Simulation summary

ScMgB (R-3m) by r2SCAN -> interband ε2 (0.5 eV) 69, interband ε2 (0.75 eV) 32, interband ε2 (1 eV) 22, interband ε2 (1.25 eV) 18, interband ε2 (1.5 eV) 13, interband ε2 (2 eV) 15
Zn3Ga2Al3 (Cmcm) by r2SCAN -> interband ε2 (3 eV) 9.8, interband ε2 (5 eV) 1.8
rhombohedral LaPd₄Cu₂Al intermetallic (#166) by r2SCAN -> interband ε2 (0.5 eV) 73, interband ε2 (0.75 eV) 54, interband ε2 (1 eV) 42, interband ε2 (1.25 eV) 30, interband ε2 (1.5 eV) 23, interband ε2 (2 eV) 13
tetragonal TiVCrMn intermetallic (#99) by r2SCAN -> interband ε2 (3 eV) 24, interband ε2 (5 eV) 9.7